{"compound": "Mo (molybdenum)", "space_group": "Im-3m", "system": "ordered alloy formed by replacing 1 out of every 16 Mo atoms with Ca, uncharged Mo15Ca ordered cell, symmetry Pm-3m", "method": "r2SCAN meta-GGA", "mean a-axis lattice parameter in terms of the host cell [angstrom]": 3.174}